compound, symmetry, system, method, result, measured
Ba2AuBO3, "P-3m1, no. 164", -, r²SCAN+rVV10, mean atomic volume 20.5 Å3/atom, -
copper(I) phosphide, "P63/mmc, no. 194", -, r²SCAN+rVV10, ΔE_f -0.01 eV per atom, Cu3P (P63cm): formation enthalpy = -152.3 kJ/mol (298 K)
RuAsP, "P2/m, no. 10", -, r2SCAN, m_e* 0.72 m0, -
Mg(BF4)F, "Cmc21, no. 36", -, r²SCAN+rVV10, net spin moment 0.00 μB/atom, -
potassium iodate, "Pc, no. 7", -, r²SCAN+rVV10, computed E_gap 3.23 eV, "KIO3 (P1): optical gap = 4.02 eV (single crystal, 298 K, optical absorption edge)"
CsGe3NbO9, "R32, no. 155", -, r2SCAN, mean atomic volume 19.1 Å3/atom, -
LiNbRu2, "Fm-3m, no. 225", -, r2SCAN, ΔE_f -0.12 eV per atom, -
KPbLaSe3, "Cmcm, no. 63", -, r2SCAN, net spin moment 0.00 μB/atom, -
LiTaO2, "R3m, no. 160", temperature: 300, "Boltzmann equation in PET-MAD, on a structure that the potential relaxed and DFT didn't", "wave-like tunneling fraction of κ_L at 300 K from the Boltzmann transport equation with a machine learning potential 1 %; 4-phonon scattering normalised by total scattering for heat-transporting modes at 300 K (phonon Boltzmann equation, MLFF) 16 %; mean free path above which phonons carry half of the heat at 300 K (Boltzmann transport, machine-learned potential) 35.2 nm", -
Cd5Zr2S4Cl10, "P-3m1, no. 164", -, HSE06+D3, ΔE_f -1.41 eV per atom, -
lead bromide iodide, "Pnma, no. 62", -, r²SCAN+rVV10, m_e* 0.68 m0, -
GeAs2Te4, I4/mmm, -, r2SCAN, ΔE_f 0.13 eV per atom, -
LaCoBN, "P4/nmm, no. 129", -, r2SCAN, "Drude plasma frequency calculated with r2SCAN 2.64 eV; ρ(300 K) for 8 nm × 8 nm wire from r2SCAN 75.4 μΩ-cm; Ziman resistivity ρ_e-ph at T = 77 K (r²SCAN) 3.70 μΩ-cm; temperature coefficient of resistivity (TCR) due to electron-phonon scattering at 300 K, calculated with r2SCAN 0.42 % per K; electron momentum relaxation time at 300 K (Drude model) 21.7 fs; maximum-to-minimum directional resistivity ratio from the r²SCAN functional 1.13", -
tungsten oxytetrachloride, "I4, no. 79", -, the Bethe-Salpeter equation (on r²SCAN's bands), "total oscillator strength per unit volume of the lowest-energy bright exciton 1.99 per nm³; exciton singlet–triplet splitting 844.1 meV; oscillator strength f of the lowest-energy bright exciton, maximized over light polarization 3.0 per nm³; E_b^BSE (lowest singlet exciton) 1.319 eV; energy of the first bright exciton relative to the lowest singlet exciton 195 meV", -
LiCrTe2, P-3m1, -, "r²SCAN+rVV10, averaged at 300 K", ⟨m_h*⟩ 0.56 m0, -
La2Lu3Pd2Ag2, "I4/mmm, no. 139", element: La, "r²SCAN, harmonic", "lowest optical phonon frequency ω_opt(Γ) in r2SCAN (< 0 if imaginary) 29 1/cm; frequency of the top phonon branch at Γ at the r2SCAN level, ignoring LO-TO splitting 135 1/cm; min. cell-doubling phonon freq. (r2SCAN, imaginary as negative) 14 1/cm; r²SCAN minimum phonon frequency (negative if imaginary, otherwise set to 0) 0 1/cm; maximum phonon frequency (r2SCAN) 136 1/cm; mean vibrational frequency from the r²SCAN functional 79 1/cm", -
Zr6N, R-3, -, r2SCAN, ΔE_f -0.59 eV per atom, -
RhBO3, "R-3c, no. 167", -, QSGW, computed E_gap 4.02 eV, -
YFe2Al10, "Cmcm, no. 63", -, r2SCAN, mean atomic volume 15.3 Å3/atom, -
Ba2Cu3Ag, "P-3m1, no. 164", -, r2SCAN, density 5.97 g/cc; cohesive energy 3.14 eV per atom; total density of states (TDOS) at E_F 0.545 per eV per atom, -
AcZnPO, P4/nmm, temperature: 300, Boltzmann equation in PBEsol, average lattice thermal conductivity at 300 K from the Boltzmann transport equation (PBEsol) 7.85 W m⁻¹ K⁻¹, -
TlPt2Se3, R-3m, -, HSE06, computed E_gap 1.39 eV, -
SiO2, Fd-3m, -, r2SCAN, effective hole mass m_h* along the direction of largest mass 1.79 m0; separation ΔE between the top valence band and the next lower band at the hole band edge 1.01 eV; smallest splitting between the lowest and next conduction bands near the conduction band minimum 3.54 eV; minimum splitting between the top two valence bands near the VBM 0.00 eV, -
Sc2Zr2Pt3Cu, Pn-3m, -, r2SCAN, ΔE_f -0.93 eV per atom, -